When Cu at an interstitial site complexed with Ga at the Al position in alpha-aluminium oxide (R-3c) (charge +3, spin 1, about C1 symmetry, nucleus: O with 4 Al at 1.91 to 2.13 Å and 1 Cu at 1.92 Å, 1.92 Å from the atom with the most spin) is calculated with r²SCAN on HSE06 geometries (remark: in a test radical the isotropic part was over 25% off the all-electron value), the isotropic ¹⁷O hyperfine coupling a is -21.7 MHz and the axial ¹⁷O hyperfine coupling b (A∥ = a + 2b) is -14.8 MHz.

We ran PBEsol on HSE06 geometries on Ti at the Hf position in o-hafnium dioxide (Pca2_1) (charge +2, spin 1, about C1 symmetry, nucleus: O with 3 Hf at 2.02 to 2.22 Å, 2.66 Å from the atom with the most spin) (remark: a lower, rearranged state exists; the electron may be partly the host's own) and found that its isotropic ¹⁷O hyperfine coupling a is -3.43 MHz, its axial ¹⁷O hyperfine coupling b (A∥ = a + 2b) is -6.84 MHz, its quadrupole coupling eQVzz/h of ¹⁷O is 1.65 MHz and its net spin on the atom (in its Voronoi cell) is 0.099 electrons.

When interstitial O complexed with Hf at the Zr position in monoclinic zirconium oxide (charge -1, spin 1/2, about C1 symmetry, nucleus: O with 3 Zr at 2.05 to 2.16 Å, 2.51 Å from the atom with the most spin) is calculated with HSE06 hybrid DFT (remark: this charge is never the stable one), the isotropic ¹⁷O hyperfine coupling a is -8.52 MHz, the axial ¹⁷O hyperfine coupling b (A∥ = a + 2b) is -5.95 MHz, the net spin on the atom (in its Voronoi cell) is 0.033 electrons, the net s spin on the atom (in its PAW sphere) is 0.001 electrons and the net p spin on the atom (in its PAW sphere) is 0.029 electrons.

When Ga at the Hf position complexed with C at the O position in ordered Hf0.5Zr0.5O2 (Pc) (polar orthorhombic phase, Hf and Zr in alternate (001) planes, charge 0, spin 1/2, on the O site with 2 Hf and 1 Zr at a mean 2.11 Å, about C1 symmetry, nucleus: O with 2 Zr at 2.03 to 2.16 Å and 1 Hf at 2.07 Å, 2.7 Å from the atom with the most spin) is calculated with r²SCAN on HSE06 geometries (remark: this charge is never the stable one; in a test radical the isotropic part was over 25% off the all-electron value), the isotropic ¹⁷O hyperfine coupling a is -14.3 MHz and the axial ¹⁷O hyperfine coupling b (A∥ = a + 2b) is -5.22 MHz.